crystal & symmetry & case & functional & remark & result \\
\hline
orthorhombic VMnIrCo & Pmmm, orthorhombic & - & PBEsol & - & electronic density of states near the Fermi level (within about 0.2 eV) 0.913 states/eV per atom; mean carrier speed at the Fermi energy 3.661 10⁵ m/s; near-E$_F$ spin polarization -14.15 %; maximum local spin moment 1.771 μ_B; m$_L$ (most magnetic element) 0.021 μ_B; Hill shear modulus 148.8 GPa \\
Nb2Ti4Mo3 & P-3m1 & - & LDA & - & electronic density of states near the Fermi level (within about 0.2 eV) 1.496 states/eV per atom \\
HfPtGe & Pnma & - & r²SCAN & - & calculated band gap 0.00 eV \\
orthorhombic HfRuGe & Ima2, orthorhombic & - & r2SCAN+SOC & - & electronic density of states near the Fermi level (within about 0.4 eV) 0.347 states/eV per atom \\
YRhH6 & R-3m & - & PBEsol & - & atomic volume 7.9 A^3/atom \\
orthorhombic Mn$_3$B$_4$ & Immm, orthorhombic & (010) biaxial strain, ε = +2% & SevenNet-0 (machine-learned potential) & - & strain energy E$_s$ 6.369 meV/atom; mean in-plane stress (negative in compression) 6.191 GPa \\
trigonal ordered Mg$_{0.5}$Cd$_{0.5}$S & P3m1, trigonal & cell parameters taken from MgZnS$_2$ & r²SCAN & - & calculated band gap 2.87 eV \\
orthorhombic C$_2$H$_6$Cl$_5$SeTa & Cmc2$_1$, orthorhombic & - & rev-vdW-DF2 & - & calculated minimum direct band gap 2.293 eV \\
Ba2LiO2F & R-3m & - & DD-r2SCANH & - & calculated band gap 5.76 eV \\
cubic TiN & Pm-3m, cubic & - & MS2 & - & electronic density of states near the Fermi level (within about 0.4 eV) 0.794 states/eV per atom \\
trigonal PbGe$_8$Si$_3$ & P3m1, trigonal & - & MACE-MPA-0 (machine-learned potential) & - & C$_{44}$ 29.01 GPa; isotropic Poisson ratio (VRH) 0.283; longitudinal sound velocity v$_l$ (polycrystalline) 4.769 km s⁻¹; transverse acoustic velocity v$_T$ in polycrystalline form 2.624 km s⁻¹; Debye temperature from elastic constants 302.0 K \\
orthorhombic YNi$_2$B$_2$ & Fddd, orthorhombic & uniaxially strained by -1% along [001] & PET-MAD-S 1.6 (machine-learned potential) & doubtful: it relaxed to a cell whose proportions differ from the given one's by over 8% & atomic volume 12.3 A^3/atom \\
triclinic NaC$_9$H$_7$O$_7$ & P-1, triclinic & uniaxially strained by -1.5% along [001] & PBEsol & - & lowest zone-centre optic mode frequency (negative when imaginary) 54.83 cm⁻¹; average high-frequency dielectric constant 2.698; direction-averaged n(0) 1.642 \\
orthorhombic V$_2$FeGa & Ama2, orthorhombic & - & PBEsol & - & atomic volume 12.2 A^3/atom \\
monoclinic C$_4$Se$_6$ & P2$_1$/c, monoclinic & - & DD-RSH-CAM+SOC & - & calculated minimum direct band gap 2.149 eV; median energy of optical excitations 5.216 eV \\
rhombohedral Zr$_2$Mn$_3$Ga & R-3m, rhombohedral & 5 GPa & r²SCAN & - & atomic volume 14.2 A^3/atom \\
trigonal Ca$_3$SrTa$_2$O$_9$ & P-3m1, trigonal & - & HSE06 & - & calculated band gap 4.60 eV \\
cubic KLaZrTiO$_6$ & F-43m, cubic & - & r²SCAN & - & cell parameter a 8.033 angstrom; mass density 5.293 g cm⁻³; average nearest-neighbor distance 2.139 angstrom \\
tetragonal LuVNO & P4/mmm, tetragonal & - & PBEsol & - & maximum local spin moment 2.091 μ_B \\
rhombohedral Ba$_6$Ni$_5$O$_{15}$ & R32, rhombohedral & biaxially strained by +2% in the (10-10) plane, cell otherwise fixed & HSE06 & - & magnetic moment per atom 0.08 μB per atom \\
Pb2Zn3S5 & R3m & at 1.5 GPa & r²SCAN & - & calculated band gap 0.82 eV \\
trigonal Rb$_2$PdNiH$_6$ & P-3m1, trigonal & - & PBEsol & - & bulk modulus K 28 GPa \\
monoclinic Ca$_2$LaInS$_4$ & P2/m, monoclinic & biaxially strained by +2.4% in the (001) plane, cell otherwise fixed & PBEsol & - & strain energy E$_s$ 9.147 meV/atom; mean in-plane stress (negative in compression) 2.533 GPa \\
triclinic C$_3$H$_7$PO$_2$ & P-1, triclinic & - & PBEsol+D3 & - & calculated band gap 4.17 eV \\